Simulation summary

MoSi2 [I4/mmm], (102) surface, outer planes as cut: Si/Si/Mo/Si at depths of 0.0/0.4/0.8/1.2 Å, axes: 3.2 × 3.2 × 7.9 Å by RPBE//rev-vdW-DF2 (remark: not checked against measurements) => workfunction 4.91 eV; vs lab value: MoSi2 (I4/mmm): work function 4.73 eV
dissociative attachment process e + HfCl2(NH3) → Cl⁻ + HfCl(NH3) in the gas phase by PBE0-D3(BJ)//ωB97X-D3(BJ) (remark: not checked against measurements) => 0 K thermochemical threshold energy 1.47 eV
2H-MoS2, point defect W_i by HSE06 (remark: a lower state may be missing; this method missed its lab check) => maximum stable charge state 3 e
SF6 adsorbed on the α-cristobalite SiO2 (101) surface with 2.4 OSiMe3 nm⁻² and 2.4 OH nm⁻², intact molecule, surface coverage 0.61 nm^-2 by r2SCAN+rVV10 (remark: one of several forms of this termination) => min. nonbonded d(F···H), F in adsorbate, H in surface 2.59 Å, maximum adsorption-induced S–F bond length change 0.004 Å